Computed values

rev-vdW-DF2 gives cyclo[CH2CH2CH2CHCH] adsorbed on Al-terminated RuAl(100) (remark: this method missed its lab check on binding energies) a harmonic free energy of adsorption at 10 Pa and 200 °C of 0.28 eV, a harmonic free energy of adsorption at 10 Pa and 300 °C of 0.56 eV and a harmonic free energy of adsorption at 10 Pa and 400 °C of 0.84 eV. optB88-vdW//rev-vdW-DF2 predicts that SiH2F2 adsorbed on W(110) (remark: the same calculation in rev-vdW-DF2 missed its lab check on binding energies) has a harmonic free energy of adsorption at 10 Pa and 200 °C of -0.90 eV, a harmonic free energy of adsorption at 10 Pa and 300 °C of -0.65 eV and a harmonic free energy of adsorption at 10 Pa and 400 °C of -0.40 eV. rev-vdW-DF2 gives N2 adsorbed on Mo(111) (remark: this method missed its lab check on binding energies) a harmonic free energy of adsorption at 10 Pa and 200 °C of -0.25 eV, a harmonic free energy of adsorption at 10 Pa and 300 °C of 0.00 eV and a harmonic free energy of adsorption at 10 Pa and 400 °C of 0.24 eV. RPBE//rev-vdW-DF2 predicts that Ni(Me-amd)2 adsorbed on Si-terminated NiSi2(111) (Me-amd: N,N'-dimethylacetamidinate) (remark: the same calculation in rev-vdW-DF2 missed its lab check on binding energies) has a harmonic free energy of adsorption at 10 Pa and 200 °C of -0.12 eV, a harmonic free energy of adsorption at 10 Pa and 300 °C of 0.23 eV and a harmonic free energy of adsorption at 10 Pa and 400 °C of 0.58 eV.